According to r2SCAN, monoclinic Na₇O₂₄P₇Y₂ (space group P2/c, monoclinic) has a density of 2.95 g/cm³, an energy above competing phases of 9 meV/atom and a cohesive energy of 5.36 eV/atom.

According to r2SCAN, monoclinic Ba₈IrO₆₄Se₈V₁₅ (space group Pm, monoclinic) has a density of 4.58 g/cm³, an energy above competing phases of 28 meV/atom and a cohesive energy of 5.32 eV/atom.